We ran DFT-HSE06 on an InAlSb2(100) slab in P-4m2, no. 115 (20.2 Å film) and found that its CBM depth below vacuum is 3.81 eV.

We ran vdW-DF-cx on a neutral germanium-site vacancy (V_Ge) (4-fold site) in TiCoGe2 in P4/nmm, no. 129 (32-atom cell) and found that its DOS near EF (about ±0.4 eV) is 0.683 states/eV per atom.

When Zn substituting for Ge in L12 Ni3Ge in Pm-3m (1 in 8) is calculated with DFT-PBEsol, the energy of substitution is 0.89 eV.

We ran HSE12 on the (001) surface of Sn2HgBi2 in P-1 (23.0 Å film) and found that its electron work function is 4.20 eV.

We ran DFT (LDA) on As substituting for Se (site 1 of 4) in Sc2GeSe4 in R3m (1 in 16) and found that its computed energy separation between the highest filled and lowest empty states is 0.000 eV.

When a cadmium substitutional on magnesium (Cd_Mg) in Mg2MoPd9 in P4/mmm, no. 123 (1 in 8) is calculated with HSEsol, the DOS near EF (about ±0.4 eV) is 0.450 states/eV per atom.

We ran MACE-MPA-0 (machine-learned potential) on Ta9Mo in C2/m, no. 12 and found that its formation enthalpy is -0.03 eV/atom.

We ran DFT-r2SCAN on a Fe3Ni2(100) slab in Pmna, no. 53 (8.0 Å film) and found that its DOS near EF (about ±0.2 eV) is 0.873 states/eV per atom, its degree of spin polarisation around EF is -68.46 % and its largest atomic spin magnetic moment is 3.048 μ_B.